First-principles data

tetragonal Rb$_2$MgSiS$_4$ [I-42m]
functional: r2SCAN+rVV10
theoretical density: 2.94 g/cm^3
decomposition energy (negative if stable): 48 meV atom⁻¹
cohesive energy: 3.94 eV/atom

orthorhombic RbPuO$_4$ [Pmmm]
functional: r2SCAN
net magnetization: 0.0 Bohr magnetons per atom

orthorhombic CsTlH$_2$ [Cmcm]
functional: r2SCAN
theoretical density: 5.17 g/cm^3
cohesive energy: 1.97 eV/atom
DOS(E$_F$): 0.008 per eV per atom

cubic Sr$_2$Sn [Fm-3m]
functional: PBE
formation energy from the elements: -0.6 eV/atom